Pd2RhSe6 [R-3]
functional: r2SCAN
energy of formation: -0.37 eV/atom

IrCsS2 [R-3m, #166]
functional: r²SCAN+rVV10
energy of formation: -0.84 eV/atom

Sn2Au3K [Cmcm, #63]
functional: r2SCAN
energy of formation: -0.20 eV/atom

Co2NbTi5 [P-4m2, #115]
functional: PBE
energy of formation: -0.14 eV/atom

Li2Ca3Si2B12 [I4/mmm]
functional: r2SCAN
energy of formation: -0.42 eV/atom

Cu3Sr2O5 [Cmmm, #65]
functional: r²SCAN+rVV10
energy of formation: -1.75 eV/atom

(CNCl)2(CO2) [P-3m1]
functional: r²SCAN+D4
energy of formation: -0.23 eV/atom

AgKSe [P4/nmm, #129]
functional: PBEsol
energy of formation: -0.65 eV/atom

SrSO4 [I4_1/amd, #141]
functional: HSE06
energy of formation: -2.29 eV/atom
experiment: SrSO4 (Pnma): formation enthalpy = -1445.7 kJ/mol (298 K)

Cl8O7 [P1, #1]
functional: r²SCAN+D4
energy of formation: 0.09 eV/atom

AgRbP [P6_3/mmc, #194]
functional: r²SCAN+rVV10
energy of formation: -0.17 eV/atom

Mg4LaSi3 [P4/mmm, #123]
functional: r2SCAN
energy of formation: -0.37 eV/atom

monoclinic HfO2, nonmagnetic calculation
functional: PBE
energy of formation: -3.46 eV/atom
experiment: HfO2 (monoclinic, P21/c): formation enthalpy = -1144.7 kJ/mol (298 K)

PbLu2Te4 [C2/m]
functional: r²SCAN+rVV10
energy of formation: -1.22 eV/atom

V5Cr7O24 [P1, #1]
functional: r²SCAN+U
energy of formation: -2.29 eV/atom

Ba12Cr10O31B2 [R3, #146]
functional: r²SCAN+U
energy of formation: -2.73 eV/atom

Al2Au3Ba [P6/mmm, #191], nonmagnetic calculation
functional: r2SCAN
energy of formation: -0.59 eV/atom

RuTi4B2 [Cmmm, #65]
functional: r2SCAN
energy of formation: -0.73 eV/atom

KBiIn2O6 [C2/m]
functional: r2SCAN
energy of formation: -1.51 eV/atom

KCsSe [P-62m, #189]
functional: r²SCAN+rVV10
energy of formation: -1.32 eV/atom

Mo2Rb3I9 [R3m, #160]
functional: r2SCAN
energy of formation: -0.96 eV/atom

TaNa3Se4 [I-43m, #217]
functional: r2SCAN
energy of formation: -1.16 eV/atom

ReLa2O6 [I4/mmm, #139]
functional: PBE
energy of formation: -2.63 eV/atom

Cd4Ti3C2 [R-3m, #166], nonmagnetic calculation
functional: r2SCAN
energy of formation: -0.55 eV/atom

MnBa2F6 [I4/mmm, #139]
functional: HSE06
energy of formation: -3.62 eV/atom

KCuSb2Se4 [Cmcm]
functional: r²SCAN+rVV10
energy of formation: -0.50 eV/atom

TaCoO4 [I4_1md, #109]
functional: PBE
energy of formation: -2.00 eV/atom

CoCs2SiO5 [Aem2, #39]
functional: r2SCAN
energy of formation: -1.99 eV/atom

pyrite IrTe2
functional: r2SCAN
energy of formation: -0.25 eV/atom

TiZnCu2S4 [I-4, #82]
functional: r²SCANh
energy of formation: -0.95 eV/atom

HfTe2 [P6_3mc, #186]
functional: r²SCAN+rVV10
energy of formation: -0.97 eV/atom

MnLaAsSe [Pmmn, #59]
functional: r2SCAN
energy of formation: -1.49 eV/atom